First-principles data

Formula	Symmetry	Case	Method	Remark	Result
C11H17NS3	P1	-	r2SCAN+D3(BJ)	-	density 1.379 g cm⁻³; average nearest-neighbor distance ⟨dNN⟩ 1.194 angstrom; cell length a 5.980 angstrom; lattice parameter b 6.714 angstrom; c-axis lattice parameter 9.087 angstrom; S-site bond length averaged over the 2 nearest neighbours 1.789 angstrom
Ta3Ba4NaO12	Im-3m, No. 229	+4.5% shear strain between [110] and [001]	PBEsol	doubtful: the result may have an error that comes from the set-up or the analysis	hole eff. mass (directional harmonic avg.) 1.038 mₑ
In2Ga5P7	R3m	-	r²SCAN	-	hole eff. mass (directional harmonic avg.) 0.315 mₑ
perovskite-type Rh3SmB	-	-	SevenNet-l3i5 (machine-learned potential)	-	E_f -0.75 eV atom⁻¹